DFT results

GeV2O7 in P-42_1m was studied in DFT (r2SCAN), where its formation energy per atom equals -2.2 eV per atom.
Within DFT (r2SCAN), a neutral Pd monovacancy in Sr5La2Pd17 in P3m1 is found to have a total magnetic moment change ΔM upon vacancy formation of 0.00 Bohr magnetons.
Ir3Zn in P6_3/mmc was studied in DFT (r2SCAN), where its formation energy per atom equals 0.1 eV per atom.
Sc6Hf3C8 in P-31m was studied in DFT (r2SCAN), where its magnetic moment per atom equals 0.0 μB/atom.
A (10-13) slab of CaO in P6_3/mmc was studied in DFT (r2SCAN), where its γ_surf equals 1.3 J m-2. When CaO (Fm-3m) is measured, the mean surface energy is 1.31 J/m² (heat of solution).
Within DFT (r2SCAN), Zr4Zn2N in Fd-3m is found to have a modulus of rigidity of 56 GPa and a Young's modulus of 147 GPa.
Within r2SCAN+rVV10, Ni2SnSe2 in I4/mmm is found to have a B0 of 66 GPa.
TiSn2O6 in Pbcn was studied in DFT (r2SCAN), where its B0 equals 210 GPa.
Within DFT (r2SCAN), Pb2Si2O7 in C2 is found to have a modulus of rigidity of 49 GPa and a Young's modulus of 127 GPa.
NaSrPaZrO6 in P21 was studied in DFT (r2SCAN), where its STH binding energy equals 0.49 eV and its separation between the STH level and the top of the valence band equals 1.49 eV.
Within r2SCAN+D4, TaMoSb3S4 in P-1 is found to have a formation energy per atom of -0.7 eV per atom.
Within r2SCAN+U, Co7IrAs16O48 in C2/m is found to have an atomic volume of 10 Å3/atom.
LiAlSn2S4 in P2_1 was studied in HSE06+D3, where its calculated energy band gap equals 2.0 eV.
CsK2In2AlSe6 in C2 was studied in r2SCAN+rVV10, where its atomic volume equals 31 Å3/atom.
Ti3Sn2O8 in R32 was studied in hybrid DFT (HSE06), where its calculated energy band gap equals 2.4 eV.
Within DFT (r2SCAN), IrZn2 in I4/mmm is found to have a B0 of 173 GPa.
Within DFT (r2SCAN), Th2HSe in P4/nmm is found to have an atomic volume of 24 Å3/atom.
NaLaSiO4 in Pnma was studied in hybrid DFT (HSE06), where its calculated smallest direct band-gap energy Eg,dir equals 5.81 eV.
RaCa7W7MoO32 in P1 was studied in r2SCANh, where its density equals 6.14 g cm⁻³ and its energy relative to competing phases equals 24 meV/atom.
Ta2O5 in I-4 was studied in hybrid DFT (HSE06), where its formation energy per atom equals -2.9 eV per atom. In experiments on Ta2O5 (phase not stated), the formation enthalpy is -2031.8 kJ/mol.
Within DFT (r2SCAN), Fe2Ga in Pnma is found to have a highest magnetic moment on any atom of 2.66 Bohr magnetons, a Js of 1.56 T, an unsigned degree of spin polarisation at EF of 14 % and an energetic preference for ferromagnetism over the lowest-lying alternative ordering of 113 meV per magnetic atom.
K5AgPb3I12 in Pm was studied in HSEsol, where its atomic volume equals 47 Å3/atom.
MnO2 in I4/m was studied in r2SCAN+U, where its B0 equals 139 GPa. In the lab, MnO2 (pyrolusite, P42/mnm) shows a bulk modulus of 260 GPa (isothermal).
Within DFT (r2SCAN), a (011) slab of Sr2ZnHfO5 in Ima2 is found to have a γ_surf of 1.3 J m-2.
Lu6Nb6C11 in C2/m was studied in DFT (r2SCAN), where its density equals 9.53 g cm⁻³, its energy relative to competing phases equals 143 meV/atom, its cohesive energy per atom equals 6.98 eV per atom and its D(EF) equals 0.36 per eV per atom.
In32Sn7SeS32 in R3 was studied in HSEsol, where its magnetic moment per atom equals 0.0 μB/atom.
Within r2SCAN+rVV10, Ba5Ti3O10(O2) in Cm is found to have a formation energy per atom of -3.2 eV per atom.
Within DFT (r2SCAN), RbCr3O5 in P2_1/m is found to have an atomic volume of 12 Å3/atom.
ScHf7N10 in Pm was studied in DFT (r2SCAN), where its formation energy per atom equals -1.9 eV per atom.
Zr2MnFeSi2 in Pmc2_1 was studied in DFT (r2SCAN), where its density equals 6.15 g cm⁻³, its energy relative to competing phases equals 12 meV/atom, its cohesive energy per atom equals 5.49 eV per atom and its D(EF) equals 0.50 per eV per atom.
Within G0W0 from r2SCAN, with the vacuum from r2SCAN, a (001) slab of Mg2ScO2(BO3) in P2/m (remark: a learned potential puts a cut that couldn't be used 0.62 J/m² lower) is found to have a depth of the G0W0 conduction band minimum below the vacuum level at the most stable surface of 0.07 eV and an IP (G0W0, most stable surface) of 6.70 eV.
The (210) surface of Mg6Hf9N16 in P-42m was studied in DFT (r2SCAN), where its γ_surf equals 1.8 J m-2.